DFT results

cubic BAs (No. 216), Ti_i, charge +1, 3 unpaired electrons, no free-carrier scattering, 1e20 defects/cm³, 300 K, relaxation-time approximation by r2SCAN + T-matrix and Boltzmann transport (remark: this method missed its lab check on dopants that give free carriers; leaves out scattering by the defect's spin or reorientation) => phonon frequency at 50% cumulative lattice thermal conductivity 2.1 THz, MFP below which phonons contribute 50% of the lattice thermal conductivity 750 nm
hexagonal GaN, Si_N, neutral, 1 unpaired electron, 1e20 defects/cm³, 300 K, relaxation-time approximation by r2SCAN + T-matrix and Boltzmann transport (remark: this method missed its lab check; leaves out scattering by the defect's spin or reorientation; the change in the bonds probably reaches beyond the atoms calculated) => phonon frequency at 50% cumulative lattice thermal conductivity 2.4 THz, MFP below which phonons contribute 50% of the lattice thermal conductivity 170 nm
4H-SiC (No. 186), Cu_Si, 4H polytype, hexagonal (h) Si site, charge -2, 1 unpaired electron, no free-carrier scattering, 1e20 defects/cm³, 300 K, relaxation-time approximation by HSE06 (partly with r2SCAN force constants) + T-matrix and Boltzmann transport (remark: the same calculation in r2SCAN missed its lab check on dopants that give free carriers; the defect's scattering is probably a little low; leaves out scattering by the defect's spin or reorientation; rough, as its electronic state depends on the k-points) => phonon frequency at 50% cumulative lattice thermal conductivity 2.4 THz, MFP below which phonons contribute 50% of the lattice thermal conductivity 1600 nm
bixbyite In2O3, Pb_In, C2-symmetric In site, charge +1, no free-carrier scattering, 1e20 defects/cm³, 300 K, relaxation-time approximation by r2SCAN + T-matrix and Boltzmann transport (remark: this method missed its lab check on dopants that give free carriers; the defect's scattering is probably a little low) => phonon frequency at 50% cumulative lattice thermal conductivity 1.5 THz, MFP below which phonons contribute 50% of the lattice thermal conductivity 120 nm
sphalerite ZnTe, vacancy on Te's site, charge +2, no free-carrier scattering, 1e20 defects/cm³, 300 K, relaxation-time approximation by HSE06 (partly with r2SCAN force constants) + T-matrix and Boltzmann transport (remark: the same calculation in r2SCAN missed its lab check on dopants that give free carriers; the defect's scattering is probably a little low; a lower structure may have been missed; this charge state may not be the stable one) => phonon frequency at 50% cumulative lattice thermal conductivity 0.86 THz, MFP below which phonons contribute 50% of the lattice thermal conductivity 150 nm
w-AlN, Co_i, charge +1, 2 unpaired electrons, no free-carrier scattering, 1e20 defects/cm³, 300 K, relaxation-time approximation by r2SCAN + T-matrix and Boltzmann transport (remark: this method missed its lab check on dopants that give free carriers; the defect's scattering is probably a little low; leaves out scattering by the defect's spin or reorientation) => phonon frequency at 50% cumulative lattice thermal conductivity 3.3 THz, MFP below which phonons contribute 50% of the lattice thermal conductivity 420 nm
cubic diamond (C), Fe_i, charge +2, no free-carrier scattering, 1e20 defects/cm³, 300 K, relaxation-time approximation by HSE06 (partly with r2SCAN force constants) + T-matrix and Boltzmann transport (remark: the same calculation in r2SCAN missed its lab check on dopants that give free carriers; from a small supercell, whose images affect the defect strongly) => phonon frequency at 50% cumulative lattice thermal conductivity 8.4 THz, MFP below which phonons contribute 50% of the lattice thermal conductivity 98 nm
AlSb (No. 216), Cl_Sb, neutral, Cl relaxed off the site, like an interstitial beside a vacancy, 1e20 defects/cm³, 300 K, relaxation-time approximation by r2SCAN + T-matrix and Boltzmann transport (remark: this method missed its lab check) => phonon frequency at 50% cumulative lattice thermal conductivity 0.92 THz, MFP below which phonons contribute 50% of the lattice thermal conductivity 400 nm